DFT results

With r2SCAN+rVV10//rev-vdW-DF2, we obtain for Si adatom on the Mo(110) surface with an initial O areal density of 10.7 nm⁻² (slab cell with a surface area of 1.12 nm²) (remark: the same calculation in rev-vdW-DF2 missed its lab check on clean surfaces; the layer has a lower arrangement that the search missed) a formation energy w.r.t. SiH4(g) + H2(g) of -0.39 eV and an adsorption energy relative to that on the clean surface (positive = destabilized) of 0.80 eV.

Calculations on dissociative ionization of gaseous CF3CH=CHCF3 to CF3CHCCF3⁺ + H + 2e⁻ by electron impact (parent molecule: (E)-1,1,1,4,4,4-hexafluoro-2-butene) with B2GP-PLYP-D3(BJ)//ωB97X-D3(BJ) (remark: this method's mean absolute error is over its lab check's limit) yield a thermodynamic threshold (T = 0 K) of 14.68 eV.

Calculations on the gas-phase dissociative electron attachment e⁻ + TeH(vinyl) → Te(vinyl) + H⁻ with PBE0-D3(BJ)//ωB97X-D3(BJ) (remark: not checked against measurements) yield a thermodynamic threshold (T = 0 K) of 2.00 eV.

Calculations on one CH4 molecule in hydrogenated amorphous silicon, with 10% H (modelled as H12Si108) with r2SCAN+rVV10 (remark: not checked against measurements; a learned potential made the glass) yield a solution energy at the most stable site (relative to the free gas, negative if bound, median of 5 cells) of 0.05 eV and a dissolution energy at the most favorable site including zero-point energy (referenced to the free gas, negative for binding, median across 5 cells) of 0.12 eV.

With HSE06 on r2SCAN+rVV10 geometries, we obtain for cation-codoped polar orthorhombic ZrO2 containing Al (12.5% of cation sites) and Ta (12.5% of cation sites) (stress-free, single Zr24Al4Ta4O64 special quasirandom structure, lowest-barrier path found without constraints for polarization reversal in 32 formula units) a calculated E_g (at the transition state) of 5.4 eV.

With CCSD(T)//ωB97X-D3(BJ), we obtain for the removal of one hydrogen atom from an isolated CH3I molecule to leave CH2I (remark: not checked against measurements) a bond cleavage energy at 0 K of 4.27 eV.

With DD-PBE0 on r2SCAN geometries, we obtain for an added Sn atom in a-SiN:H (H content 20 at.%) (total cell charge 0, mean over cells of the lowest-energy site) (remark: not checked against measurements; the glass is a bond-switching model; the guest binds to a flaw of the glass in some cells) an E_sol (ref. free Sn atom) of -1.27 eV.

With transition-state theory on ωB97M-V//PBE0-D3(BJ), we obtain for the gas-phase reaction Ir(Me-amd)(cod) + NH3 → Ir(NH2)(cod) + HMe-amd (Me-amd: N,N'-dimethylacetamidinato, cod: 1,5-cyclooctadiene) (remark: not checked against measurements; the saddle lies below the separated products; a species has a lower, rearranged form; the reactants first form a complex; the barrier from the reactants' complex may be much higher) a log10 of the rate per molecule in s⁻¹ at a co-reactant partial pressure of 100 Pa and 200 °C of -7.9, a log10 of the rate per molecule in s⁻¹ at a co-reactant partial pressure of 100 Pa and 300 °C of -4.8 and a log10 of the rate per molecule in s⁻¹ at a co-reactant partial pressure of 100 Pa and 400 °C of -2.7.

With r2SCAN meta-GGA, we obtain for a free-standing 1.42 nm thick (111) film of Ag (space group Fm-3m) (6 atomic layers, 300 K, current along [1-21]) (remark: not checked against measurements) a Sharvin conductance per unit width of 15.8 G₀/nm, a specific ballistic conductance G_b/A of 0.859 ×10¹⁵ S/m², a Sharvin conductance per unit area relative to the bulk value of 0.990 and a conductivity normalised by its bulk value at the same constant τ of 0.965.

With ωB97M-V//ωB97X-D3(BJ), we obtain for gaseous OsS2 (name: osmium disulfide) an Os 5d contribution to the orbital occupied by the extra electron at the optimized anion geometry of 94 %, a S 3p contribution to the orbital occupied by the extra electron at the optimized anion geometry of 6 % and a r.m.s. radius of the attached electron's orbital in the geometry-optimised anion of 1.2 Å.

With DFT (PBEsol), we obtain for Ca3Ti2O7 in the Ruddlesden-Popper structure (stress-free, space group Cmc21, the ideal Ruddlesden-Popper cell's axes a ≤ b, single domain at 0 K and fixed strain) (remark: the same calculation in r2SCAN+rVV10 missed its lab check; the cell is polar, so this may be a frozen ferroelectric's response) a minimum eigenvalue of the total (electronic + ionic) dielectric tensor of 26.6, an intermediate principal value of the static permittivity tensor of 83.0 and a largest principal static dielectric constant of 98.1.

Calculations on the reaction Co(CO)3(NO) → Co(CO)2(NO)* + CO on methylated a-SiO2 (SiOCH model) with 2.8 Si-CH3 and 1.4 OH per nm² (in-plane cell area 1.45 nm²) with ωB97M-V//r2SCAN+rVV10 (remark: r2SCAN+rVV10 missed its lab check on barriers; its electronic state is in doubt; one patch of a glass that a learned potential made; the slab may have a lower form) yield a ΔE‡ (from the adsorbed state) of 1.31 eV and an E_TS relative to the separated reactants of 0.76 eV.

Calculations on the reaction O2* → 2 O* on Ir(111) precovered with 1.9 (MeCp) per nm² (slab cell with a surface area of 1.61 nm²) with harmonic transition-state theory on rev-vdW-DF2 (remark: this method missed its lab check on clean surfaces' barriers) yield a log10 k_fwd (s⁻¹) at 200 °C of 12.3, a log10 k_fwd (s⁻¹) at 300 °C of 12.4, a log10 k_fwd (s⁻¹) at 400 °C of 12.5 and a log10 of the reverse rate constant in s⁻¹ at 300 °C, per site at unit coverages of -7.4.

Calculations on Y/h-BN (one Y atom, pristine unsupported monolayer) with rev-vdW-DF2 on r2SCAN+rVV10 geometries (remark: the same calculation in r2SCAN+rVV10 missed its lab check) yield an adsorption energy at the most stable site, relative to the isolated atom (positive = bound) of 0.57 eV and a transition-state energy relative to the isolated atom, for passage through the sheet of 5.29 eV.

With PBEsol with a finer k-mesh on r2SCAN+rVV10 geometries, we obtain for ferroelectric orthorhombic (Pca2_1) ZrO2(111) sandwiched between short-circuited Cu(111) electrodes (film: 6 cation layers, single domain, electrodes: FCC Cu strained to film, interfaces: abrupt, polarization reference: cubic fluorite) (remark: the same calculation in r2SCAN+rVV10 missed its lab check; the electrode is strained by up to 5.3%; includes any change in the interface's bonding) an n-type SBH difference between polarization states (away from minus toward the electrode) of 0.14 eV.

With HSE06 on r2SCAN+rVV10 geometries, we obtain for ZrO2 (polar orthorhombic, Pca2_1) co-doped with Gd on 3.12% and Sc on 3.12% of cation sites, with charge-compensating vacancies on 1.56% of the O sublattice (no applied stress, one SQS realization with cell contents Zr30GdScO63) (remark: not checked against measurements; 4f levels left out) a calculated E_g (counting any defect levels) of 4.9 eV.

Calculations on Si on Os's site paired with one Os vacancy in cubic OsSi (space group Pm-3m, no. 221) with RPBE + transition-state theory with r2SCAN vibrations (remark: the same calculation in r2SCAN missed its lab check on diffusion in compounds; its lowest form is 2 × Os vacancy plus Si interstitial) yield a log10 of the defect diffusion coefficient in cm²/s at 300 °C of -25.9.

Calculations on Si_{Zr} in monoclinic ZrO2 (space group P21/c, no. 14) (total spin moment of 1 μB in the +1 charge state and 0 μB in the 0 charge state, with a metastable structure in the 0 charge state) with HISS (remark: it has rearranged away from the named sites; the host also self-traps holes; from an extrapolated curve; such barriers missed their lab check, and real ones can be far lower) yield a classical h⁺ capture barrier (CCD curve crossing, q_initial = 0) of 0.00 eV.

With scalar-relativistic r2SCAN, we obtain for a pair of neutral Cs and Ta atoms in vacuum (lowest of the calculated electronic states) a HOMO level at 1.5 Å separation of -3.98 eV, a HOMO level at 1.6 Å separation of -3.91 eV, a HOMO level at 1.8 Å separation of -3.29 eV, a HOMO level at 2 Å separation of -3.02 eV, a HOMO level at 2.2 Å separation of -2.67 eV and a HOMO level at 2.4 Å separation of -2.69 eV.

With LAK ΔSCF on r2SCAN geometries, we obtain for an O atom (neighbours Ga at 1.95 Å (which has 5 O), In at 2.05 Å (5 O), In at 2.15 Å (6 O), In at 2.35 Å (4 O); 2.9 Å from the defect) at an O vacancy (charge 0; the missing O was bonded to 3 In and 1 Zn; nearest metals Zn at 1.6 Å, In at 1.9 Å, In at 2.5 Å, In at 2.9 Å and In at 3.1 Å) in amorphous multicomponent oxide with In, Ga and Zn cations in a mole ratio of 3:1:2 (remark: not checked against measurements; a learned potential made the glass; it may ionize in a larger cell) an O 1s binding energy relative to the average for oxygen in the defect-free film of -0.01 eV.

Calculations on MeOH adsorbed on a free monolayer of WSe2 (intact molecule, surface coverage 0.66 nm^-2) with r2SCAN+rVV10 (remark: not checked against measurements) yield an adsorption energy, defined as E(adsorbate/surface) − E(surface) − E(free adsorbate) of -0.23 eV.

With LC-ωPBE-D3(BJ)/SMD//B3LYP-D4, we obtain for the aqueous cleavage of the Si-N bond of Si(OSiH3)(NH2)2-NHSiH3 (a cluster model of silicon oxynitride) by OH⁻ (3 further explicit waters, etchant at 1 mol/L, associative path) (remark: this method missed its lab check; ωB97M-V's Si-N barriers are far below those from measured etch rates) a Gibbs free energy barrier at 25 °C (largest rise from the reactants or any preceding minimum) of 61.7 kJ mol⁻¹ and a log10 of the pseudo-first-order Eyring rate constant per bond in s⁻¹ at 25 °C and 1 mol/L etchant of 2.0.

With scalar-relativistic MP2, we obtain for a pair of neutral H and Pt atoms in vacuum (b = 0 trajectory on the lowest electronic state found, as a function of relative translational energy) (remark: not checked against measurements; lacks spin-orbit coupling, which matters here) a turning-point distance for a collision energy of 1 eV of 1.070 Å, a turning-point distance for a collision energy of 3 eV of 1.016 Å, a turning-point distance for a collision energy of 10 eV of 0.899 Å, a turning-point distance for a collision energy of 30 eV of 0.739 Å and a turning-point distance for a collision energy of 100 eV of 0.542 Å.

Calculations on an orthorhombic (Pca2_1) Hf0.5Zr0.5O2(001) ferroelectric capacitor with Zr(0001) electrodes at zero bias (8 cation planes thick, ordered alloy, hcp Zr strained to fit the film, abrupt single-domain model, polarization counted from cubic fluorite, at the interface that the polarization points away from) with r2SCAN+rVV10 (remark: not checked against measurements; the electrode is strained by up to 6.6%; an electrode reconstructed) yield a d(outermost film cations–first electrode plane) of 2.80 Å, a buckling of the first electrode layer of 1.20 Å, an areal Bader charge density of the nearer half of the electrode of 6.34 e/nm², an avg. Bader charge, outermost film O of -1.40 e and a max. height of film O above the film's terminating cation layer of 1.76 Å.